First-principles data

Q: What does PBE+D3(BJ) give for WSeTe (No. 164) (ordered P-3m1 structure with 25% unlike-atom pairs)?
A: The energy relative to the P63mc order is 4.830 meV/atom.

Q: What does LDA give for ZrSiC2 (No. 156) (ordered P3m1 structure with 38% unlike-atom pairs) (remark: doubtful: it includes the strain energy of another functional's geometry)?
A: The energy relative to the P63mc order is -38.88 meV/atom.

Q: What does PBE give for TiSiC2 (No. 156) (ordered P3m1 structure with 25% unlike-atom pairs) (remark: doubtful: it includes the strain energy of another functional's geometry)?
A: The energy relative to the P63mc order is -35.82 meV/atom.

Task: estimate the PET-OMAD-S+D3(BJ) (machine-learned potential) result for WSSe (No. 187) (ordered P-6m2 structure with 30% unlike-atom pairs).
Answer: energy relative to the P63mc order 7.439 meV/atom

Task: estimate the PBE result for TiCrAlC (No. 156) (ordered P3m1 structure with 33% unlike-atom pairs) (remark: doubtful: it includes the strain energy of another functional's geometry).
Answer: energy relative to the P63mc order 9.784 meV/atom

Task: estimate the RPBE result for HgMgSe2 (P3m1) (P3m1 order with 25% unlike pairs) (remark: doubtful: it includes the strain energy of another functional's geometry).
Answer: energy relative to the P63mc order -5.289 meV/atom

Q: What does LDA give for NbSiC2 (No. 156) (ordered P3m1 structure with 12% unlike-atom pairs) (remark: doubtful: it includes the strain energy of another functional's geometry)?
A: The energy relative to the P63mc order is -151.7 meV/atom.

Q: What does PBE give for MgZn2O3 (P3m1) (P3m1 order with 33% unlike pairs)?
A: The energy relative to the P63mc order is -0.259 meV/atom.

Task: estimate the SevenNet-0 (machine-learned potential) result for TaSSe (No. 187) (remark: doubtful: it includes the strain energy of another functional's geometry).
Answer: energy relative to the P63mc order -0.298 meV/atom

Task: estimate the RPBE result for TaSiC2 (P3m1) (P3m1 order with 38% unlike pairs) (remark: doubtful: it includes the strain energy of another functional's geometry).
Answer: energy relative to the P63mc order -43.07 meV/atom

Q: What does LDA (VWN) give for ordered W0.25Mo0.75N (No. 10) (remark: doubtful: it includes the strain energy of another functional's geometry)?
A: The energy relative to the P63mc order is 6.584 meV/atom.

Task: estimate the PBEsol result for ordered ZnS0.5Se0.5 (No. 156) (ordered P3m1 structure with 25% unlike-atom pairs) (remark: doubtful: it includes the strain energy of another functional's geometry).
Answer: energy relative to the P63mc order -0.313 meV/atom